Calculated properties

Mg2Zn2CdSe4Te [Cm], R3m order with 40% unlike pairs | r2SCAN meta-GGA | ΔE relative to the Cm ordered structure (47% unlike pairs): 5.957 meV atom⁻¹